Computed values

When LiHg2InSe2S2 [P-4] ((001) plane strained biaxially by +1%) is calculated with rSCAN, the directional harmonic mean hole mass ⟨1/m_h*⟩⁻¹ is 0.340 mₑ.
We ran PBEsol on Rb4ZrTiAs4 [I222] and found that its directional harmonic mean hole mass ⟨1/m_h*⟩⁻¹ is 0.312 mₑ, its Voigt–Reuss–Hill shear modulus is 7.82 GPa, its VRH-averaged elastic modulus E is 20.94 GPa, its Poisson's ratio (Hill) is 0.338 and its longitudinal acoustic velocity (polycrystalline average) is 2.919 km/s.
We ran GLLB-SC on BeCdHgSe3 [P3m1] and found that its directional harmonic mean hole mass ⟨1/m_h*⟩⁻¹ is 0.230 mₑ.
We ran r2SCAN+SOC on SrSnS3 [Cmcm] and found that its directional harmonic mean hole mass ⟨1/m_h*⟩⁻¹ is 0.601 mₑ.